Simulation summary

Calculations on Ba6Ag2Al in Fmmm with r2SCAN+rVV10 yield a crystal density of 4.53 g/cm3.
Calculations on La2Pd3ZnSb4 in P-4m2 with r2SCAN yield a crystal density of 8.26 g/cm3.
Calculations on La7Ir2Te2 in Imm2 with r2SCAN yield a crystal density of 7.69 g/cm3.
With r2SCAN+rVV10, we obtain for Ba2Pd4AuBi3 in P-4m2 a crystal density of 10.1 g/cm3.
With r2SCAN, we obtain for Ni2Cu2Zn7 in Imm2 a crystal density of 8.26 g/cm3.
Calculations on Ho5Ge3C in P63/mcm with r2SCAN yield a crystal density of 8.88 g/cm3.
Calculations on La2GeSb4 in P-4m2 with r2SCAN+rVV10 yield a crystal density of 6.59 g/cm3.
With r2SCAN+U, we obtain for K3VF6 in C2/m (remark: elastically unstable) a crystal density of 2.83 g/cm3.
With r2SCAN+rVV10, we obtain for La5AgTe8 in I-4 a crystal density of 6.78 g/cm3.
With r2SCAN+rVV10, we obtain for Fr2U3Se8 in C2/m a crystal density of 5.90 g/cm3 and an energy of formation including the spin-orbit interaction of -1.425 eV per atom.
Calculations on CuCrIrO6 in P-31c with r2SCAN yield a crystal density of 7.31 g/cm3.
Calculations on Sr2PdScO6 in P21/c with r2SCAN yield a crystal density of 5.54 g/cm3.
Calculations on NpCl4 in I41/amd with r2SCAN+rVV10 yield a crystal density of 4.92 g/cm3. Experimentally, it has a density of 4.92 g/cm³ (ThCl4 type, body-centred tetragonal, X-ray density, X-ray diffraction).
Calculations on Ag4ZnGa in Pmm2 with r2SCAN yield a crystal density of 9.43 g/cm3.
Calculations on Ag3F2 in I4/mmm with r2SCAN yield a crystal density of 8.59 g/cm3.
Calculations on VIr2Zn2 in Cmmm with r2SCAN (remark: elastically unstable) yield a crystal density of 13.1 g/cm3.
Calculations on Pu5Si3 in I4/mcm with r2SCAN yield a crystal density of 11.6 g/cm3. When Pu5Si3 (I4/mcm) is measured, the density is 11.982 g/cm³ (X-ray).
With r2SCAN, we obtain for ZrMnSn in P63/mmc a crystal density of 7.49 g/cm3.
Calculations on Ti5CuSn3 in P63/mcm with r2SCAN yield a crystal density of 6.82 g/cm3.
Calculations on TiNiPdSn in F-43m with r2SCAN yield a crystal density of 8.98 g/cm3.
Calculations on EuCu2Sb2 in P4/nmm with r2SCAN yield a crystal density of 7.95 g/cm3.
With r2SCAN, we obtain for La3Zn2Ga4 in C2/m a crystal density of 6.40 g/cm3.
Calculations on NpB12 (neptunium dodecaboride) in Fm-3m with r2SCAN yield a crystal density of 5.81 g/cm3.
With r2SCAN, we obtain for Y6CoSn2 in Imm2 a crystal density of 5.56 g/cm3.